Calculated properties

formula & system & theory & remark & reaction energy per added molecule (from 0 to 0.8 per nm²) [eV] & reaction energy per added molecule (from 0.8 to 1.6 per nm²) [eV] & reaction energy per added molecule (from 1.6 to 2.3 per nm²) [eV] \\
\hline
Ge(100) (2×1) reconstructed surface with every dimer atom capped by one H & inhibitor layer of (dimethylamino)trimethylsilane (bound by SiMe3(NMe2) + H* → SiC3H9* + C2H7N), A = 1.28 nm² per cell & ωB97M-V//r2SCAN+rVV10 & r2SCAN+rVV10 missed its lab check on layers' densities and losses; this layer may not form & -0.12 & -0.14 & 0.11 \\